shorted thin-film capacitor of wurtzite-structured AlN(0001) with O-terminated IrO2(101) as top and bottom electrodes, film thickness 8 cation planes, misfit strain taken up by rutile IrO2, no domain walls by RPBE on r2SCAN+rVV10 geometries (remark: the same calculation in r2SCAN+rVV10 missed its lab check; an electrode reconstructed; an interface reacted; includes any change in the interface's bonding) → change in electron Schottky barrier height on polarization reversal (P away from minus toward the electrode) 0.35 eV
diamond cubic silicon, Si self-interstitial next to an As substitutional, global-minimum configuration found for each charge state by HSE06 (remark: the pair may not be bound) → ΔE^f (q = +3, E_F = E_v, hydrostatic, ΔV/V_0 = -1.5%) 149 meV, ΔE^f (q = +3, E_F = E_v, hydrostatic, ΔV/V_0 = +1.5%) -145 meV, E_f(ε) − E_f(0) for charge state q = +3 with E_F at the VBM, biaxial strain ε = -2% in the (001) plane, most favorable orientation 497 meV, change in defect formation energy at -1% strain under uniaxial stress along [110] for charge state +3, most favorable orientation, Fermi level at the VBM 267 meV, change in defect formation energy at +1% strain under uniaxial stress along [110] for charge state +3, most favorable orientation, Fermi level at the VBM 56 meV